Calculated properties

| crystal | case | method | remark | result |
|---|---|---|---|---|
| silylated SiO2 (α-cristobalite, (101) face) with 2.4 –OSi(CH₃)₃ and 2.4 residual OH per nm² | Zr atom (in a molecule with no bond to the surface; bonded to 4 N) of intact adsorbed Zr(NMe2)4, surface coverage 0.61 nm⁻² | PBEsol ΔSCF on r2SCAN+rVV10 geometries | not checked against measurements; one of several forms of this termination; less sure for a transition metal in a compound | Zr 3d5/2 binding energy shift referenced to Zr bonded to 4 N in gas-phase tetrakis(dimethylamido)zirconium -0.66 eV |
| TiN(111), with a full layer of NH in the places of the next N | Zr atom (in C6H18N3Zr; bonded to 3 N, and to 3 N of the surface) of the adsorbed product of the step N-H* + Zr(NMe2)4 → N-Zr(NMe2)3* + HNMe2, coverage 1.08 per nm² | r2SCAN ΔSCF on r2SCAN+rVV10 geometries | not checked against measurements; an idealized termination; the product may have lower forms; less sure for a transition metal in a compound | core-level Zr 3d5/2 binding-energy shift (relative to Zr bonded to 4 N in gaseous Zr(NMe2)4, after adding the adsorbate-free surface's work function) -2.10 eV; initial-state part of the Zr 3d5/2 shift (relative to Zr bonded to 4 N in gaseous Zr(NMe2)4, after adding the adsorbate-free surface's work function) -0.24 eV; final-state (screening) part of the Zr 3d5/2 shift (relative to Zr bonded to 4 N in gaseous Zr(NMe2)4, after adding the adsorbate-free surface's work function) -1.86 eV |
| hydroxyl-covered monoclinic ZrO2(-111) with a bridging OH density of 4.5 × 10¹⁴ cm⁻² | surface Zr atom (bonded to 6 O, and to F of the adsorbate; 1.6 Å below the adsorbate-free surface's top heavy atom) beside intact adsorbed BF3, surface coverage 0.75 nm⁻² | HSE06 ΔSCF on r2SCAN+rVV10 geometries | its lab check passed, but had no case like this; a bond of the surface opens; less sure for a transition metal in a compound | ΔBE(Zr 3d5/2) vs. the substrate peak 0.28 eV |
| bare β-Si3N4(10-10) | Zr atom (in Cl2Zr; bonded to 2 Cl, and to 3 N of the surface) of reacted ZrCl4 (split into Cl2Zr (on N and Si) and 2 × Cl (on Si)), coverage 0.76 per nm² | PBEsol ΔSCF on r2SCAN+rVV10 geometries | not checked against measurements; other products may be lower; less sure, as electrons probably drifted into a level that the hole pulls down; less sure for a transition metal in a compound | EB(Zr 3d5/2) − EB(Zr 3d5/2 of Zr bonded to 4 Cl in gas-phase ZrCl4) -1.59 eV |